Task: estimate the DFT-r2SCAN result for an O atom (bonded to 1 In and 2 Ga; to 1 In, 2 Ga and 1 Zn without the defect; 2.82 Å from the defect) at an O vacancy holding two H (charge 0; as two H on metals; the missing O was bonded to 1 In, 1 Ga and 2 Zn; nearest metals Ga at 1.9 Å, Zn at 2.1 Å, Zn at 3.1 Å, In at 3.3 Å and In at 3.4 Å) in a-InGaZnO4 model prepared by cooling at 270 K/ps (remark: not checked against measurements; a learned potential made the glass; includes a lasting rearrangement of the glass; with the core hole its sign may differ).
Answer: initial-state chemical shift of the O 1s binding energy from its mean in the defect-free film -0.26 eV and initial-state chemical shift of the O 1s XPS binding energy from the same atom's defect-free value -0.59 eV